Simulation summary

HISS predicts that TaNi4Ga(100) (C2/m) (8.5 Å thin film) (remark: doubtful: the k-mesh, or the interpolation on it, may be too coarse) has a work function of 4.74 eV. r2SCAN+D3(BJ) gives a neutral Ba vacancy in Ba4P2S (I41/amd) (28-atom cell, from the pure elements) a defect formation energy of 4.78 eV. mBEEF predicts that a Re substitutional on Mo in VMoSb4 (Cm) (1 of 6 replaced) (remark: doubtful: it includes the strain energy of another functional's geometry) has a substitution energy of 1.01 eV. r2SCAN gives quaternary Heusler MnRhCoSn (F-43m) a density of states within about 0.2 eV of the Fermi level of 0.311 states/eV per atom, a mean Fermi velocity of 6.564 10⁵ m/s, a spin polarisation near the Fermi level of 40.75 % and a largest spin moment on one atom of 3.789 μB. r2SCAN+SOC predicts that the (110) surface of Ir8In (I4/mmm) (11.6 Å film) has a work function of 5.46 eV. PBEsol predicts that Sc4C2F (R-3m) has a lowest optical phonon at the zone centre (negative if imaginary) of 50.98 cm⁻¹. PBEsol gives a Hf substitutional on Nb (site 2 of 2) in Ta3Nb2Mo2P7 (P3m1) (1 of 6 replaced) a substitution energy of -0.15 eV. HISS predicts that the (100) surface of ScPd7As2 (I4/mmm) (8.0 Å film) (remark: doubtful: it includes the strain energy of another functional's geometry) has a surface energy of 1.20 J/m2. PBEsol gives CeOBiS2(100) (P4/nmm) (6.0 Å thin film) (remark: doubtful) a density of states within about 0.2 eV of the Fermi level of 1.601 states/eV per atom. RS-DDH predicts that cooperite (PtS) has a computed widest gap near the Fermi level of 1.058 eV and a computed gap between filled and empty levels of 1.058 eV. Measurements on it find a band gap of 0.64 eV (tetragonal, B17, polycrystal, thermal gap, p-type). PBEsol predicts that Sn2GePb (C2/m) has a density of states within about 0.4 eV of the Fermi level of 0.201 states/eV per atom. PBEsol predicts that a Ge substitutional on N (6-fold site) in BaHfN2 (P4/nmm) (1 of 16 replaced) (remark: doubtful: the moment doesn't fit the electron count, so bands are partly filled on this k-mesh) has a net spin moment of the cell of 0.556 μB and a largest spin moment on one atom of 0.157 μB. SevenNet-l3i5+D3(BJ) (machine-learned potential) gives a sheet of AgSCO3F3 (R-3) (1 layer) a cleavage energy of 0.13 J/m2. r2SCAN gives a neutral In-on-Pd antisite in ErPd2In (Fm-3m) (32-atom cell) a spin polarisation near the Fermi level of -64.57 % and a largest spin moment on one atom of 2.867 μB. r2SCAN predicts that a neutral Ir-on-Hf antisite in ScHfIrRh (F-43m) (periodic cell with 32 atoms) has a mean outward shift of the defect site's first shell of neighbours of 0.102 Å and a largest shift of a host atom of 0.200 Å. r2SCAN+rVV10 gives a neutral missing Al atom (site 3 of 6) in Ru3CuAl6 (Amm2) (30-atom simulation cell, with respect to the elemental phases) a defect formation energy of 2.45 eV. PBEsol predicts that the (110) surface of ScRh4 (I4/m) (8.6 Å film) has a work function of 4.86 eV. LDA predicts that PtAlO4 (I41md) (remark: doubtful: the average over energy may be far from the value at the Fermi level itself, and can even change the other way) has a density of states within about 0.4 eV of the Fermi level of 0.446 states/eV per atom. rVV10 predicts that a two-dimensional crystal of PdN2O6 (P21/c) (1-layer slab) has an electron affinity of 5.65 eV. RS-DDH predicts that an In substitutional on Ni in Rb2CdNiF6 (Fm-3m) (1 of 4 replaced) (remark: not the ground state; doubtful: the moment doesn't fit the electron count, so bands are partly filled on this k-mesh) has a computed widest gap near the Fermi level of 5.658 eV, a computed gap between filled and empty levels of 0.000 eV, a net spin moment of the cell of 6 μB and a largest spin moment on one atom of 1.819 μB. r2SCAN gives NiTeS2(11-20) (R-3m) (5.1 Å thin film) a mean distance to the nearest neighbour of 2.300 Å, a distance between the film's outermost nuclei of 3.274 Å and a shortest distance between two atoms of 2.166 Å. r2SCAN gives CuSn2(100) (Pnma) (10.7 Å thin film) a density of states within about 0.2 eV of the Fermi level of 0.394 states/eV per atom. r2SCAN gives Fr2AlSb2 (C2/c) a lattice constant a of 10.88 Å, a lattice constant b of 15.86 Å and a lattice constant c of 7.129 Å. PBEsol predicts that a neutral missing Ni atom (next to 4 In and 8 Ni) in TaNi6In (P4/mmm) (32-atom simulation cell, with respect to the elemental phases) has a defect formation energy of 1.00 eV. PBEsol predicts that a neutral Ag-on-Cu antisite in L12 AgCu3 (Pm-3m) (32-atom cell, Ag-rich) has a defect formation energy of 0.31 eV. HSE06 gives the (110) surface of Fe2GeSi (P4/mmm) (7.9 Å film) a computed band gap of 0.00 eV. PBEsol gives a Ga substitutional on In (site 1 of 6) in In3N2As (P3m1) (1 of 18 replaced) a substitution energy of -0.98 eV. r2SCAN+D3(BJ) predicts that a two-dimensional crystal of WSnS4 (C2/m) (2-layer) has a work function of 6.03 eV. HISS+SOC predicts that ZrNiAuAl(10-10) (P-3m1) (3.7 Å thin film) has a density of states within about 0.2 eV of the Fermi level of 0.428 states/eV per atom. r2SCAN predicts that Pd3ZnIn2(101) (P4/mmm) (6.0 Å thin film) has a density of states within about 0.2 eV of the Fermi level of 0.438 states/eV per atom. r2SCAN gives CsGaP(100) (Immm) (3.8 Å thin film) a computed band gap of 1.74 eV. PBEsol predicts that ScMo2AlIn3 (Fmm2) has a bulk modulus of 128 GPa.